Calculated properties

According to r2SCAN meta-GGA, zirconium nitride (No. 225) (under (001)[100] shear, all other stress components relaxed) has a min. phonon freq. (28% shear strain, small-supercell q-points, excl. Γ acoustic modes, imaginary if < 0) of 2.18 THz.
According to r2SCAN meta-GGA, silicon nitride (No. 159) (α-Si<sub>3</sub>N<sub>4</sub>-type structure, pulled along [10-10], all other stress components zero) has a lowest zone-centre optical phonon frequency at 17.5% tensile strain, negative if imaginary of 5.55 THz.